fcc Cu(111) / 7 atomic planes of Ta-terminated rock-salt TaN(111) / 3 atomic planes of bcc Ta(110) / fcc Cu(111) junction, listed from the bottom up, matched at 19:13:14:19 surface cells, strained by up to 3.9%, each crystal's close-packed rows turned from the last one's by 10° then 16° then 7°, the two leads aligned by DFT-r2SCAN (remark: an idealized interface) => interlayer spacing (between the TaN and the Ta) 2.42 Å, shortest N-Ta distance (between the TaN and the Ta) 3.69 Å, shortest Ta-Ta distance (between the TaN and the Ta) 2.76 Å